{"compound": "Si3H8* → SiH3SiH2SiH2* + H* on I-precovered, Si-terminated tetragonal MoSi2(112) (5.6 I/nm²)", "system": "1.24 nm² cell", "method": "optB88-vdW//rev-vdW-DF2", "remark": "the same calculation in rev-vdW-DF2 missed its lab check on clean surfaces' barriers; the surface itself rearranges; the barrier may be far too high, as the path may not begin at the reactant's lowest pose; the layer rearranges into a higher form than its reference, and a lower one may exist; the search may have missed a lower arrangement of the layer", "E_a from the adsorbed reactant [eV]": 1.24}
{"compound": "surface decomposition of Ni(C2H5)Cl* to Ni(C2H4)Cl* + H* on the Al termination of Ni2Al3(10-11)", "method": "optB88-vdW//rev-vdW-DF2", "remark": "the same calculation in rev-vdW-DF2 missed its lab check; the barrier may be too low, as DFT didn't follow the whole path", "E_a from the adsorbed reactant [eV]": 0.38}
{"compound": "loss of one F atom from adsorbed MoOF4 to the Mo(110) surface, leaving MoOF3* and F*, at a fluorine precoverage of 10.7 atoms per nm²", "system": "1.12 nm² cell", "method": "r2SCAN+rVV10//rev-vdW-DF2", "remark": "the same calculation in rev-vdW-DF2 missed its lab check on clean surfaces' barriers; the layer rearranges into a higher form than its reference, and a lower one may exist; an adsorbed state may be short-lived; the layer has a lower arrangement that the search missed", "E_a from the adsorbed reactant [eV]": 0.11}
{"compound": "Hf(NH2)I3* dissociation to Hf(NH2)I2* + I* on the HfN(100) surface exposing both Hf and N", "method": "RPBE//rev-vdW-DF2", "E_a from the adsorbed reactant [eV]": 0.56}